Simulation summary

r2SCAN run on Y3RuAu2 [No. 123], 99Ru Mössbauer effect finished: δ(Ru) relative to metallic Ru = -0.16 mm/s, Ru quadrupole interaction eQV_zz = 0.20 mm/s, principal EFG component Vzz at the Ru site = 2.61 ×10²¹ V/m², asymmetry parameter of the electric field gradient at Ru = 0.00
r²SCAN+rVV10 run on NaLa2CuS4 [No. 63] finished: La 5d orbital occupancy per atom = 1.9, La 4f orbital occupancy per atom = 0.2, DOS-weighted average of E − E_VBM over occupied La 4f states = -1.66 eV, Cu 3d orbital occupancy per atom = 9.7, DOS-weighted average of E − E_VBM over occupied Cu 3d states = -1.53 eV, S 3p orbital occupancy per atom = 4.8